Compound  Space group  Case  Functional  Result
GaAsSe4  #82  temperature: 900, bands: hse06, carriers: electrons, doping: 19  strained cells' stresses (r2SCAN+rVV10)  longitudinal modulus used as AMSET input 42 GPa
Li2Ni3Co3TiO9  #157  -  r²SCAN  G 86 GPa; Young's modulus E 223 GPa